Computed values

1. RbBaPS4 (Pnma), at 300 K: r²SCAN+rVV10 frequency below which phonons contribute 50% of κ$_L$ in 100 nm grains 31 1/cm, frequency below which phonons contribute 90% of κ$_L$ in 100 nm grains 220 1/cm
2. rock salt calcium telluride, at 300 K: r²SCAN+rVV10 frequency below which phonons contribute 50% of κ$_L$ in 100 nm grains 70 1/cm, frequency below which phonons contribute 90% of κ$_L$ in 100 nm grains 103 1/cm
3. Ba2CuSi2O7 (P-421m), at 300 K: r2SCAN frequency below which phonons contribute 50% of κ$_L$ in 100 nm grains 49 1/cm, frequency below which phonons contribute 90% of κ$_L$ in 100 nm grains 246 1/cm
4. hexagonal Sc$_2$O$_2$Se (No. 194), at 300 K: r2SCAN frequency below which phonons contribute 50% of κ$_L$ in 100 nm grains 129 1/cm, frequency below which phonons contribute 90% of κ$_L$ in 100 nm grains 259 1/cm